| formula | symmetry | system | method | remark | result |
|---|---|---|---|---|---|
| Zn$_{4}$NiRh$_{2}$ | I4/mmm, tetragonal | Ga-on-Zn substitution, 1 in 16 | HSE06 | doubtful: it includes the strain energy of another functional's geometry | substitutional energy -0.80 eV |
| NbTa$_{7}$C$_{4}$ | Pm, monoclinic | - | r2SCAN | - | incompressibility 269 GPa |